DFT results

[HSE06] SnMoSSe₃ (space group Pm) (remark: doubtful: it includes the strain energy of another functional's geometry): formation enthalpy = -0.3 eV per atom
[M06-SX] CaAu4In2 (space group I4/mmm), -1% biaxial strain in the (100) plane: calculated E_gap = 0.0 eV
[r2SCAN] Ta₅Al (space group C2/m), at 6 gigapascals: longest Al bond length in the first coordination shell = 3.448 Å, volume strain εV = -2.995 %
[r²SCAN+rVV10] Si₃Al₂C₂N₃ (space group R3m), at 16 gigapascals: calculated E_gap = 0.0 eV
[HSE06+D3] C₅H₁₃Cl₃N₂Mn (space group P2₁): net magnetic moment μ = 0.2 μ_B/atom
[r2SCAN] IrCo₃Ni (space group Imm2), (010)-plane biaxial strain: +1%: near-Fermi-level density of states (DOS, window half-width ≈ 0.4 eV) = 1.000 states/eV per atom, largest single-site spin moment (m_max) = 2.015 μB, strain energy per atom = 1.109 meV/atom, mean in-plane stress (negative in compression) = 1.894 GPa
[r2SCAN] MgLuPd₄In₂ (space group R3̄m): near-Fermi-level density of states (DOS, window half-width ≈ 0.2 eV) = 0.351 states/eV per atom
[HSE06] NiRhCu₃ (space group Imm2), same cell size and shape as CoNiCu₃: near-Fermi-level density of states (DOS, window half-width ≈ 0.2 eV) = 0.488 states/eV per atom